Calculated properties

According to r²SCAN, Zr in fcc Cu at the Σ = 11 symmetric tilt boundary, GB plane (332), rotation axis [1-10] (one solute atom per 1.20 nm²) (remark: only its sign was checked against measurements) has a Rice-Wang change in the work of separation per solute atom (negative if embrittling) (solute at its most stable site on either fracture surface) of 0.33 eV and a change in the work of separation per area (solute at its most stable site on either fracture surface) of 0.04 J/m².